Computed values

Q: What does rVV10 give for ZrTi2SSe5 (P3m1) (on the lattice of ZrSn2SSe5)?
A: The lowest optical phonon frequency at Γ (imaginary shown as negative) is -72.87 cm^-1.

Q: What does DFT-HSE06 give for Zn2HgPI3 (Pm, monoclinic)?
A: The E_f is -0.54 eV per atom.

Task: estimate the DFT-PBEsol result for InGaAlN3 (Pmm2).
Answer: mean atomic volume 12.3 Å^3/atom

Q: What does DFT-r2SCAN give for Cu4Zn2Sn2Se7S (P1) (remark: doubtful: the gap is so narrow that the bands may be crossed or inverted)?
A: The theoretical direct band gap is 0.027 eV.

Q: What does DFT-HSE06 give for Ba2La2Ag2SeS5 (Cm, monoclinic) (using the Sr2La2Ag2SeS5 cell parameters)?
A: The theoretical energy band gap is 1.88 eV.

Task: estimate the DFT-r2SCAN result for V2CO (P4/mmm, tetragonal) (remark: not the ground state; doubtful).
Answer: crystallographic density Dx 5.723 g/cm³, average nearest-neighbor distance 2.100 angstrom, a-axis lattice constant 2.970 angstrom, lattice parameter c 4.274 angstrom and mean bond length between the V site and its 6 nearest neighbours 2.112 angstrom

Task: estimate the PET-MAD-S 1.6 (machine-learned potential) result for RbKN2F (C2/m).
Answer: transverse wave speed cT in a polycrystalline solid 2.002 km/s and Debye temperature from elastic constants 245.5 K

Q: What does DFT-PBEsol give for LaScTa2O8 (C2, monoclinic)?
A: The mean atomic volume is 12.2 Å^3/atom.

Task: estimate the DFT-HSE06 result for Ba2AgCu (R3m, rhombohedral).
Answer: mean atomic volume 40.3 Å^3/atom

Q: What does DFT-PBEsol give for Sr2AuP (Fm-3m, cubic) (remark: doubtful: two programs disagree under PBEsol)?
A: The mean clamped-ion dielectric constant is 23.35 and the mean long-wavelength refractive index is 4.832.

Q: What does DFT-HSE06 give for AlNbO4 (I-4m2) (started as I-4m2)?
A: The theoretical energy band gap is 3.07 eV.

Q: What does DFT-r2SCAN give for RuNbCN (Amm2, orthorhombic)?
A: The crystallographic density Dx is 8.663 g/cm³, the average nearest-neighbor distance is 2.102 angstrom, the a-axis lattice constant is 2.961 angstrom, the b is 5.635 angstrom, the lattice parameter c is 10.11 angstrom and the mean bond length between the Nb site and its 6 nearest neighbours is 2.214 angstrom.

Task: estimate the DFT-HSE06 result for Ti2CuAl3 (Cmmm, orthorhombic) (remark: without LO-TO splitting).
Answer: highest-frequency Γ mode without LO–TO splitting 360 cm^-1

Task: estimate the DFT-HSE06 result for NaAgCdGeSe4 (I-4, tetragonal) (uniaxial strain ∥ [100]: -0.5%).
Answer: mean atomic volume 27.7 Å^3/atom

Task: estimate the r2SCAN+D3(BJ) result for VSn (Cmmm).
Answer: mean atomic volume 19.4 Å^3/atom

Q: What does vdW-DF-cx give for Sc2PBi (P63/mmc, hexagonal) (under 1.5 GPa)?
A: The mean atomic volume is 21.7 Å^3/atom.